Simulation summary

With mBEEF, we obtain for SrSnS2 (space group Pmc21) a formation energy of -1.4 eV/atom. With N12, we obtain for Ta2Nb4FeIr (space group Pm) (remark: doubtful: it includes the strain energy of another functional's geometry) a formation energy of -0.2 eV/atom.